amorphous In-Ga oxide (In:Ga = 1:5), O atom (neighbours Ga at 1.85 Å (which has 3 O), Ga at 1.92 Å (4 O), Ga at 2.05 Å (5 O); 2.36 Å from the defect) at an O vacancy holding one H (charge +1; as H on metal; the missing O was bonded to 3 Ga; nearest metals Ga at 1.7 Å, Ga at 2.1 Å, Ga at 2.2 Å, Ga at 3.4 Å and Ga at 3.6 Å)
functional: r2SCAN ΔSCF
remark: not checked against measurements; a learned potential made the glass; the structure isn't a minimum in HSE06; without the cell's charged background, about 0.2 eV higher per unit of positive charge
core-level O 1s binding-energy shift (relative to its element's mean in the defect-free film): 0.34 eV

a-HfO$_{2}$-coated WSe$_{2}$ monolayer, O atom (bonded to 1 H at 0.99 Å and 3 Hf at 2.23 to 2.52 Å; bonded to the added H; 6.7 Å into the amorphous HfO2 from the interface) at interstitial H (charge +1; 6.7 Å into the amorphous HfO2 from the interface) in a stack
functional: PBEsol ΔSCF on HSE06+D3(BJ) geometries
remark: atoms' shifts narrowly missed their lab check; one small model of the interface; includes a wider rearrangement of the stack
core-level O 1s binding-energy shift (relative to the mean line inside the amorphous HfO2 without the defect): 1.38 eV
initial-state part of the O 1s shift (relative to the mean line inside the amorphous HfO2 without the defect): 0.81 eV
final-state (screening) part of the O 1s shift (relative to the mean line inside the amorphous HfO2 without the defect): 0.57 eV

Al2O3 on Ge(001), O atom (bonded to 2 Al at 1.80 to 1.96 Å and 1 Ge at 1.89 Å; 2.1 Å from the defect's centre; 1.8 Å into the amorphous Al2O3 from the interface) at a Ge dangling bond (backed by three Ge) with added F (charge 0; 0.4 Å into the amorphous Al2O3 from the interface) in a stack
functional: HSE06 ΔSCF
remark: atoms' shifts narrowly missed their lab check; one small model of the interface; the defect has rebonded away from its first site
core-level O 1s binding-energy shift (relative to the mean line inside the amorphous Al2O3 without the defect): -0.44 eV

α-Al2O3 (space group R-3c), La on Al's site next to La on Al's site, charge 0, atom: O with 2 Al at 1.79 to 1.92 Å and 2 La at 2.14 to 2.39 Å, 2.1 Å from the defect
functional: HSE06 ΔSCF on r2SCAN geometries
remark: such values missed their lab check
core-level O 1s binding-energy shift (relative to the perfect crystal): -1.14 eV

hydroxylated α-cristobalite SiO$_{2}$(101) (single silanols, 4.9 OH/nm²), O atom (in C4H11HfO2; bonded to C and Hf; one of 2 alike) of the adsorbed product of the step O-Hf(OEt)3* → O-HfH(OEt)2* + MeCH=O (earlier: Hf(OEt)4 monomer binds at O-H and loses OEt as EtOH), 0.61 nm⁻² coverage
functional: PBEsol ΔSCF on r2SCAN+rVV10 geometries
remark: not checked against measurements; the product may have lower forms
core-level O 1s binding-energy shift (relative to O bonded to C and Hf in gaseous Hf(OEt)4, a mean over 4 such atoms): 0.23 eV

amorphous In-Ga-Zn oxide (In:Ga:Zn = 3:1:2), O atom (neighbours Ga at 1.85 Å (which has 4 O), Zn at 1.95 Å (5 O), Zn at 2.08 Å (5 O), Zn at 2.43 Å (4 O); 2.82 Å from the defect) at an O vacancy holding two H (charge 0; as two H on metals; the missing O was bonded to 2 In, 1 Ga and 1 Zn; nearest metals In at 2.0 Å, In at 2.2 Å, Ga at 2.3 Å, Zn at 2.8 Å and Ga at 3.3 Å)
functional: r2SCAN ΔSCF
remark: not checked against measurements; a learned potential made the glass; includes a lasting rearrangement of the glass
core-level O 1s binding-energy shift (relative to its element's mean in the defect-free film): 0.15 eV

a-Al$_{2}$O$_{3}$ on a-InGaZnO$_{4}$, O atom (bonded to 1 H at 0.96 Å, 1 Ga at 2.17 Å, 1 Zn at 2.19 Å and 1 In at 2.28 Å; bonded to the added H; 1.0 Å into the amorphous InGaZnO4 from the interface) at an O vacancy with added H and F (charge +2; 0.1 Å into the amorphous Al2O3 from the interface) in a stack
functional: HSE06 ΔSCF
remark: atoms' shifts narrowly missed their lab check; one small model of the interface; includes a wider rearrangement of the stack
core-level O 1s binding-energy shift (relative to the same atom without the defect): 2.45 eV

HZO (space group #7), La-N pair (La$_{\mathrm{Zr}}$–N$_{\mathrm{O}}$), polar orthorhombic phase, Hf and Zr in alternate (001) planes, charge 0, on the O site with 2 Zr at 2.04 to 2.16 Å and 1 Hf at 2.13 Å, atom: O with 2 Hf at 2.10 to 2.20 Å, 1 Zr at 2.18 Å and 1 La at 2.49 Å, 2.5 Å from the defect
functional: PBEsol ΔSCF on r2SCAN geometries
remark: such values missed their lab check
core-level O 1s binding-energy shift (relative to the same site in the perfect crystal): -0.37 eV
core-level O 1s binding-energy shift (relative to the mean over O's sites in the perfect crystal): -0.15 eV

amorphous Ga-Zn oxide (Ga:Zn = 1:5), hydroxyl's O at interstitial H (charge +1)
functional: r2SCAN ΔSCF
remark: a learned potential made the glass; without the cell's charged background, about 0.2 eV higher per unit of positive charge; some sites include a lasting rearrangement of the glass
core-level O 1s binding-energy shift (relative to its element's mean in the defect-free film, mean over 28 sites): 1.48 eV
core-level O 1s binding-energy shift (relative to its element's mean in the defect-free film, lowest of 28 sites): 0.54 eV
core-level O 1s binding-energy shift (relative to its element's mean in the defect-free film, highest of 28 sites): 2.24 eV
core-level O 1s binding-energy shift (relative to its element's mean in the defect-free film, mean over the 5 sites where it's bonded to 1 Ga and 2 Zn): 1.99 eV
core-level O 1s binding-energy shift (relative to its element's mean in the defect-free film, mean over the 19 sites where it's bonded to 3 Zn): 1.41 eV

clean Si-Co-Si trilayer-terminated CoSi$_{2}$(111), O atom (in C4CoO4; bonded to C; O-C 1.15 Å; one of 6 alike) of reacted Co2(CO)8 (split into 2 × C4CoO4 (on Co and Si)), 0.91 nm⁻² coverage
functional: r2SCAN ΔSCF on r2SCAN+rVV10 geometries
remark: not checked against measurements; other products may be lower
core-level O 1s binding-energy shift (relative to O bonded to C in gaseous Co2(CO)8, a mean over 6 such atoms, after adding the adsorbate-free surface's work function): -2.18 eV
initial-state part of the O 1s shift (relative to O bonded to C in gaseous Co2(CO)8, a mean over 6 such atoms, after adding the adsorbate-free surface's work function): -0.15 eV
final-state (screening) part of the O 1s shift (relative to O bonded to C in gaseous Co2(CO)8, a mean over 6 such atoms, after adding the adsorbate-free surface's work function): -2.03 eV

(0001) face of hexagonal-phase La$_{2}$O$_{3}$ after hydroxylation, with OH at an areal density of 10.0 nm⁻², surface O atom (bonded to 2 La, and to Ta of the adsorbate; level with the adsorbate-free surface's top heavy atom) beside the adsorbed product of the step O-Ta(NMe2)4* + H2O → O-Ta(NMe2)3(OH)* + HNMe2 (earlier: Ta(NMe2)5 binds at O-H and loses NMe2 as HNMe2), 0.83 nm⁻² coverage
functional: r2SCAN ΔSCF on r2SCAN+rVV10 geometries
remark: its lab check passed, but had no case like this; one of several forms of this termination; the surface is metastable, as it has a lower form; the substrate's O line converged slowly; the product may have lower forms; a little less sure, as it converged slowly
core-level O 1s binding-energy shift (relative to the substrate's own line): 0.70 eV
final-state (screening) part of the O 1s shift (relative to the substrate's own line): 0.16 eV

amorphous multicomponent oxide with In, Ga and Zn cations in a mole ratio of 5:1:3, O atom (neighbours Zn at 2.01 Å (which has 4 O), In at 2.09 Å (5 O), Zn at 2.15 Å (5 O), In at 2.15 Å (5 O); 2.88 Å from the defect) at interstitial H (charge -1; as H on metal; nearest metals In at 1.8 Å, In at 1.9 Å, Zn at 2.8 Å, Ga at 2.9 Å and Zn at 3.2 Å)
functional: LAK ΔSCF on r2SCAN geometries
remark: not checked against measurements; a learned potential made the glass; usually not the lowest form at this charge; without the cell's charged background, about 0.2 eV higher per unit of positive charge
core-level O 1s binding-energy shift (relative to its element's mean in the defect-free film): -0.41 eV

amorphous In-Ga-Zn oxide (In:Ga:Zn = 2:1:3), O atom (of those within 4 Å) whose 1s level changes most at an O vacancy (charge 0)
functional: HSE06 ΔSCF on r2SCAN geometries
remark: not checked against measurements; a learned potential made the glass; some sites may ionize in a larger cell; some sites include a lasting rearrangement of the glass
core-level O 1s binding-energy shift (relative to its element's mean in the defect-free film, mean over 27 sites): -0.16 eV
core-level O 1s binding-energy shift (relative to its element's mean in the defect-free film, lowest of 27 sites): -1.15 eV
core-level O 1s binding-energy shift (relative to its element's mean in the defect-free film, highest of 27 sites): 0.60 eV
scatter (1σ) of the core-level O 1s binding-energy shift (over 27 sites): 0.46 eV
core-level O 1s binding-energy shift (relative to its element's mean in the defect-free film, mean over the 3 sites where it's bonded to 2 In and 1 Ga): -0.06 eV
core-level O 1s binding-energy shift (relative to its element's mean in the defect-free film, mean over the 4 sites where it's bonded to 2 In and 2 Zn): -0.37 eV

glassy Ga$_{2}$O$_{3}$, O atom (of a hydroxyl; neighbours Ga at 1.99 Å (which has 5 O), Ga at 2.04 Å (5 O), Ga at 2.04 Å (5 O); H at 1.011 Å; 1.01 Å from the defect) at interstitial H (charge -1; as a hydroxyl; nearest metals Ga at 2.4 Å, Ga at 2.5 Å, Ga at 2.6 Å, Ga at 2.6 Å and Ga at 2.9 Å)
functional: LAK ΔSCF on r2SCAN geometries
remark: a learned potential made the glass; metals trap two of the electrons; includes a lasting rearrangement of the glass; without the cell's charged background, about 0.2 eV higher per unit of positive charge
core-level O 1s binding-energy shift (relative to its element's mean in the defect-free film): 0.24 eV

HfO$_{2}$/SiO$_{2}$ gate stack on Si(110), O atom (bonded to 1 Si at 1.62 Å and 1 Hf at 1.95 Å with an angle of 144°; 4.9 Å from the defect's centre; 2.0 Å into the amorphous SiO2 from the SiO2/HfO2 interface nearest the channel's upper face) at an O vacancy (charge 0; 0.6 Å into the amorphous SiO2 from the SiO2/HfO2 interface nearest the channel's upper face) in a stack
functional: HSE06 ΔSCF
remark: atoms' shifts narrowly missed their lab check; one small model of the interface
core-level O 1s binding-energy shift (relative to the same atom without the defect): -0.10 eV

amorphous multicomponent oxide with In, Ga and Zn cations in a mole ratio of 1:1:2, O atom (of those within 4 Å) whose 1s level changes most at an O vacancy holding one H (charge +1)
functional: HSE06 ΔSCF on r2SCAN geometries
remark: not checked against measurements; a learned potential made the glass; without the cell's charged background, about 0.2 eV higher per unit of positive charge; some sites include a lasting rearrangement of the glass
core-level O 1s binding-energy shift (relative to its element's mean in the defect-free film, mean over 24 sites): 0.30 eV
core-level O 1s binding-energy shift (relative to its element's mean in the defect-free film, lowest of 24 sites): -0.96 eV
core-level O 1s binding-energy shift (relative to its element's mean in the defect-free film, highest of 24 sites): 1.18 eV
core-level O 1s binding-energy shift (relative to its element's mean in the defect-free film, mean over the 3 sites where it's bonded to 1 Ga and 2 Zn): 0.08 eV
core-level O 1s binding-energy shift (relative to its element's mean in the defect-free film, mean over the 3 sites where it's bonded to 1 Ga and 3 Zn): 0.88 eV
core-level O 1s binding-energy shift (relative to its element's mean in the defect-free film, mean over the 3 sites where it's bonded to 1 In and 2 Ga): 0.55 eV

a-Al$_{2}$O$_{3}$ on a-InGaZn$_{4}$O$_{7}$, O atom (bonded to 1 W at 1.81 Å and 1 Zn at 1.98 Å with an angle of 145°; bonded to the added W; 1.4 Å into the amorphous InGaZn4O7 from the interface) at W on Zn's site with added H (charge +5; 1.9 Å into the amorphous InGaZn4O7 from the interface) in a stack
functional: HSE06 ΔSCF
remark: atoms' shifts narrowly missed their lab check; one small model of the interface; includes a wider rearrangement of the stack; an unsure alignment
core-level O 1s binding-energy shift (relative to the same atom without the defect): 1.73 eV

amorphous Al2O3 on bixbyite In2O3(001), O atom (bonded to 3 Al at 1.78 to 2.06 Å; 2.2 Å from the defect's centre; 5.4 Å into the amorphous Al2O3 from the other interface) at interstitial H (charge +1; 4.2 Å into the amorphous Al2O3 from the interface) in a stack
functional: PBEsol ΔSCF on HSE06 geometries
remark: atoms' shifts narrowly missed their lab check; one small model of the interface; includes a wider rearrangement of the stack
core-level O 1s binding-energy shift (relative to the same atom without the defect): 0.73 eV
initial-state part of the O 1s shift (relative to the same atom without the defect): 0.85 eV
final-state (screening) part of the O 1s shift (relative to the same atom without the defect): -0.12 eV

SiO$_{2}$-capped Si$_{0.5}$Ge$_{0.5}$(001) pseudomorphically strained to silicon, O atom (bonded to 2 Si at 1.65 Å with an angle of 127°; 2.5 Å from the defect's centre; 1.4 Å into the Si0.5Ge0.5 from the interface) at interstitial H (charge 0; spin moment 1 μB; 0.6 Å into the amorphous SiO2 from the interface) in a stack
functional: r2SCAN ΔSCF on HSE06 geometries
remark: atoms' shifts narrowly missed their lab check; one small model of the interface; the alloy is an ordered stand-in; the mean of any spin-split line; includes a wider rearrangement of the stack
core-level O 1s binding-energy shift (relative to the same atom without the defect): 0.28 eV

bare Ge(100), with buckled dimers (p(2×2)), O atom (bonded to 2 O) of intact adsorbed O3, coverage 0.78 per nm²
functional: PBEsol ΔSCF on r2SCAN+rVV10 geometries
remark: not checked against measurements; at best metastable, as a reacted form is lower; less sure, as electrons probably drifted into a level that the hole pulls down
core-level O 1s binding-energy shift (relative to O bonded to 2 O in gaseous O3): -9.29 eV

SiO$_{2}$ layer on the (110) surface of silicon, O atom (bonded to 1 Si at 1.61 Å and 1 As at 1.77 Å with an angle of 150°; bonded to the added As; 1.9 Å into the amorphous SiO2 from the interface) at a Si dangling bond (backed by two O and one Si) with As in place of the Si (charge 0; 1.5 Å into the amorphous SiO2 from the interface) in a stack
functional: r2SCAN ΔSCF on HSE06 geometries
remark: atoms' shifts narrowly missed their lab check; one small model of the interface
core-level O 1s binding-energy shift (relative to the same atom without the defect): -0.57 eV

monoclinic hafnium oxide, S-Zr pair (S$_{\mathrm{O}}$–Zr$_{\mathrm{Hf}}$), charge +2, on the O site with 3 Hf at 2.04 to 2.14 Å, atom: O with 1 S at 1.71 Å, 2 Hf at 2.15 to 2.24 Å and 1 Zr at 2.28 Å, 1.7 Å from the defect
functional: PBEsol ΔSCF on r2SCAN geometries
remark: such values missed their lab check
core-level O 1s binding-energy shift (relative to the same site in the perfect crystal): 2.40 eV
core-level O 1s binding-energy shift (relative to the mean over O's sites in the perfect crystal): 2.17 eV

α-tin monoxide, Y-Y pair (Y$_{\mathrm{Sn}}$–Y$_{\mathrm{Sn}}$), charge 0, atom: O with 2 Y at 2.10 to 2.17 Å, 1 Sn at 2.31 Å and 1 O at 2.70 Å, part of the defect
functional: PBEsol ΔSCF on r2SCAN geometries
remark: such values missed their lab check
core-level O 1s binding-energy shift (relative to the perfect crystal): -0.68 eV

amorphous In-Ga-Zn oxide (In:Ga:Zn = 2:3:1), O atom (neighbours Ga at 1.80 Å (which has 4 O), Ga at 1.85 Å (4 O), In at 2.28 Å (5 O); 3.38 Å from the defect) at an O vacancy (charge +2; the missing O was bonded to 1 In and 2 Ga; nearest metals Ga at 2.4 Å, In at 2.5 Å, Ga at 3.4 Å, In at 3.4 Å and Ga at 3.4 Å)
functional: LAK ΔSCF on r2SCAN geometries
remark: not checked against measurements; a learned potential made the glass; includes a lasting rearrangement of the glass; without the cell's charged background, about 0.2 eV higher per unit of positive charge
core-level O 1s binding-energy shift (relative to its element's mean in the defect-free film): -0.14 eV

bare wurtzite ZnO(10-10) surface, O atom (bonded to H and C, and to Zn of the surface; donating an H bond to O) of intact adsorbed EtOH, 0.75 nm⁻² coverage
functional: r2SCAN ΔSCF on r2SCAN+rVV10 geometries
remark: not checked against measurements
core-level O 1s binding-energy shift (relative to O bonded to H and C in gaseous EtOH): -0.84 eV
initial-state part of the O 1s shift (relative to O bonded to H and C in gaseous EtOH): 1.32 eV
final-state (screening) part of the O 1s shift (relative to O bonded to H and C in gaseous EtOH): -2.16 eV

Hf0.5Zr0.5O2/SiO2 on Si(001), O atom (bonded to 2 Si at 1.60 to 1.62 Å with an angle of 131°; 5.0 Å from the defect's centre; 2.5 Å into the amorphous SiO2 from the SiO2/Hf0.5Zr0.5O2 interface nearest the channel's lower face) at an O vacancy (charge +2; 0.9 Å into the amorphous Hf0.5Zr0.5O2 from the SiO2/Hf0.5Zr0.5O2 interface nearest the channel's lower face) in a stack
functional: r2SCAN ΔSCF on HSE06 geometries
remark: atoms' shifts narrowly missed their lab check; one small model of the interface; includes a wider rearrangement of the stack; atoms move off their sites
core-level O 1s binding-energy shift (relative to the same atom without the defect): -0.20 eV

amorphous multicomponent oxide with In, Ga and Zn cations in a mole ratio of 3:2:1, O atom (of a hydroxyl; neighbours Ga at 1.86 Å (which has 5 O), Ga at 2.02 Å (5 O); H at 1.054 Å; 1.05 Å from the defect) at an O vacancy with two H 2.1 and 4.1 Å away (charge +2; as one H on metal and a hydroxyl; the missing O was bonded to 1 In and 2 Ga; the metals nearest to the vacant site are Ga at 2.4 Å, In at 2.5 Å, Ga at 2.6 Å, In at 3.2 Å and In at 3.3 Å)
functional: LAK ΔSCF on r2SCAN geometries
remark: a learned potential made the glass; without the cell's charged background, about 0.2 eV higher per unit of positive charge
core-level O 1s binding-energy shift (relative to its element's mean in the defect-free film): 1.09 eV

a-Al$_{2}$O$_{3}$ on a-SiO$_{2}$, O atom (bonded to 2 Si at 1.62 Å with an angle of 125°; 2.6 Å from the defect's centre; 1.3 Å into the amorphous SiO2 from the interface) at interstitial H (charge -1; 3.8 Å into the amorphous SiO2 from the interface) in a stack
functional: PBEsol ΔSCF on HSE06 geometries
remark: atoms' shifts narrowly missed their lab check; one small model of the interface; atoms move off their sites; includes this model's interface dipole
core-level O 1s binding-energy shift (relative to the mean line inside the amorphous Al2O3 without the defect): -0.40 eV
initial-state part of the O 1s shift (relative to the mean line inside the amorphous Al2O3 without the defect): -0.85 eV
final-state (screening) part of the O 1s shift (relative to the mean line inside the amorphous Al2O3 without the defect): 0.45 eV

a-HfO$_{2}$ on a-InGaZnO$_{4}$, O atom (bonded to 2 Zn at 1.85 to 1.87 Å and 1 In at 2.01 Å; 3.8 Å from the defect's centre; at the interface) at an O vacancy with added F (charge +1; 0.8 Å into the amorphous InGaZnO4 from the interface) in a stack
functional: r2SCAN ΔSCF on HSE06 geometries
remark: atoms' shifts narrowly missed their lab check; one small model of the interface; includes a wider rearrangement of the stack; atoms move off their sites
core-level O 1s binding-energy shift (relative to the mean line inside the atom's own layer without the defect): -0.37 eV

amorphous multicomponent oxide with In, Ga and Zn cations in a mole ratio of 4:1:1, O atom (of a hydroxyl; neighbours In at 2.25 Å (which has 6 O), In at 2.36 Å (6 O), In at 2.37 Å (4 O); H at 0.999 Å; 1.0 Å from the defect) at interstitial H (charge -1; as a hydroxyl; nearest metals In at 2.6 Å, In at 2.6 Å, In at 2.7 Å, Ga at 3.1 Å and In at 3.1 Å)
functional: LAK ΔSCF on r2SCAN geometries
remark: a learned potential made the glass; metals trap two of the electrons, and in HSE06 such forms are almost never as stable as charge +1; includes a lasting rearrangement of the glass; without the cell's charged background, about 0.2 eV higher per unit of positive charge
core-level O 1s binding-energy shift (relative to its element's mean in the defect-free film): 1.53 eV

amorphous gallium-zinc oxide (1:2 Ga:Zn), O atom (of a hydroxyl; neighbours Zn at 2.05 Å (which has 3 O), Zn at 2.08 Å (5 O), Zn at 2.16 Å (5 O); H at 0.968 Å; 0.97 Å from the defect) at interstitial H (charge -1; as a hydroxyl; nearest metals Zn at 2.2 Å, Zn at 2.4 Å, Zn at 2.4 Å, Zn at 2.4 Å and Zn at 2.7 Å)
functional: HSE06 ΔSCF on r2SCAN geometries
remark: a learned potential made the glass; metals trap two of the electrons, and in HSE06 such forms are almost never as stable as charge +1; includes a lasting rearrangement of the glass; without the cell's charged background, about 0.2 eV higher per unit of positive charge
core-level O 1s binding-energy shift (relative to its element's mean in the defect-free film): 1.07 eV

a-Hf$_{0.5}$Zr$_{0.5}$O$_{2}$ on a-SiO$_{2}$, O atom (bonded to 1 Si at 1.60 Å and 1 Hf at 2.00 Å with an angle of 101°; 2.3 Å from the defect's centre; 1.4 Å into the amorphous SiO2 from the interface) at interstitial H (charge -1; 2.5 Å into the amorphous SiO2 from the interface) in a stack
functional: r2SCAN ΔSCF on HSE06 geometries
remark: atoms' shifts narrowly missed their lab check; one small model of the interface
core-level O 1s binding-energy shift (relative to the same atom without the defect): -0.30 eV